Simulation summary

When ZrTaCH (space group P-3m1) is calculated with PBE, the E_f is -0.71 eV atom⁻¹.